Simulation summary

GLLB-SC gives Cd4PTe2Br (Pmm2) a m_e* of 0.11 m₀.